DFT results

* amorphous SiO2 with 4.1 OH per nm², reaction Mo(CO)6 → Mo(CO)5* + CO at a full inhibitor layer of bis(dimethylamino)dimethylsilane (bound by SiMe2(NMe2)2 + H* → SiC4H12N* + C2H7N; 2.1 per nm²), 1.45 nm² cell, gas at 10 Pa: transition-state theory on ωB97M-V//r2SCAN+rVV10 (remark: not checked against measurements; one patch of a glass that a learned potential made; the slab has a lower form; with estimated vibrations) activation energy for reaction out of the adsorbed state from the Arrhenius equation at 250 °C 1.42 eV, common logarithm of the forward reaction rate coefficient (per second, from the adsorbed state) at 250 °C -1.1, decadic logarithm of the reverse reaction rate constant, k in s⁻¹, at 250 °C 9.1, log10 of the reactive uptake coefficient at 250 °C -12.8